Computed values

According to DFT-PBEsol, WMo (space group Cmmm) (+1.5% uniaxial strain along [001]) has a lowest optical phonon at the zone centre (negative if imaginary) of 137.3 cm⁻¹. According to DFT-r2SCAN, Sc3InAlN5 (space group #8) has a lowest optical phonon at the zone centre (negative if imaginary) of 138.8 cm⁻¹, a mean electronic relative permittivity of 7.953 and a long-wavelength refractive index (mean over directions) of 2.820. According to DFT-PBEsol, In3AlPAs3 (space group P3m1) has a lowest optical phonon at the zone centre (negative if imaginary) of 36.88 cm⁻¹. At the DFT (LDA) level, Al2NP (space group P-4m2) shows a lowest optical phonon at the zone centre (negative if imaginary) of 213.8 cm⁻¹. According to SevenNet-0 (machine-learned potential), InBNP (space group #156) has a lowest optical phonon at the zone centre (negative if imaginary) of 113.8 cm⁻¹. At the PET-OMat-S (machine-learned potential) level, PbLaNi2S6 (space group Fm-3m) shows a lowest optical phonon at the zone centre (negative if imaginary) of -148.8 cm⁻¹. According to SevenNet-l3i5 (machine-learned potential), Mn3Ga (space group #223) (remark: not the ground state) has a lowest optical phonon at the zone centre (negative if imaginary) of 105.0 cm⁻¹. According to PET-OMAD-S (machine-learned potential), Li6PBi (space group #187) has a lowest optical phonon at the zone centre (negative if imaginary) of 77.00 cm⁻¹. According to DFT-PBEsol, a sheet of PbSe has a lowest optical phonon at the zone centre (negative if imaginary) of 142.3 cm⁻¹. At the DFT (LDA) level, K2SnGeO4 (space group #5) shows a lowest optical phonon at the zone centre (negative if imaginary) of 39.80 cm⁻¹. At the PET-OMat-S (machine-learned potential) level, Hf2NbNiSi4 (space group #6) shows a lowest optical phonon at the zone centre (negative if imaginary) of 89.94 cm⁻¹. At the DFT-PBEsol level, a free-standing 2D crystal of zirconium nitride chloride (in-plane uniaxial ε = -0.75%, ⊥ shortest lattice translation) shows a lowest optical phonon at the zone centre (negative if imaginary) of 121.2 cm⁻¹.